DFT results

According to rev-vdW-DF2, orthorhombic molybdenum(VI) oxide has a ΔE (vs. P21/m phase) of -0.07 meV/atom.
At the EAM (force field) level, AgMo (No. 221) (remark: doubtful) shows a ΔE (vs. P21/m phase) of 197.9 meV/atom.
According to PET-OMAD-S (machine-learned potential), NbW (Pm-3m) has a ΔE (vs. P21/m phase) of 4.43 meV/atom.
At the MACE-MPA-0 (machine-learned potential) level, ZnMg$_{3}$O$_{4}$ (No. 166) shows a ΔE (vs. P21/m phase) of 2.04 meV/atom.
At the PET-OMAD-S (machine-learned potential) level, AlAu (No. 221) shows a ΔE (vs. P21/m phase) of 143.9 meV/atom.
According to SevenNet-l3i5 (machine-learned potential), Zr$_{2}$N$_{2}$O (No. 11) (initially P$\bar{1}$) has a ΔE (vs. P21/m phase) of 0.00 meV/atom.
At the LAK level, MgSb$_{2}$ (No. 38) (remark: doubtful: it includes the strain energy of another functional's geometry) shows a ΔE (vs. P21/m phase) of 61.54 meV/atom.
At the LDA (VWN) level, 1T-MoTe2 (P-3m1) (remark: doubtful: it includes the strain energy of another functional's geometry) shows a ΔE (vs. P21/m phase) of 160.1 meV/atom.
According to PW91, B2 TiNi (remark: doubtful: it includes the strain energy of another functional's geometry) has a ΔE (vs. P21/m phase) of 56.17 meV/atom.
At the GGA-PBEsol level, bismuth antimonide (No. 225) shows a ΔE (vs. P21/m phase) of 13.26 meV/atom.
At the r²SCAN level, V$_{2}$LiO$_{4}$ spinel (relaxed from Fd-3m) (remark: doubtful: it includes the strain energy of another functional's geometry) shows a ΔE (vs. P21/m phase) of -77.61 meV/atom.
At the MS2 level, B2 WMo (Pm-3m) (remark: doubtful: it includes the strain energy of another functional's geometry) shows a ΔE (vs. P21/m phase) of -8.68 meV/atom.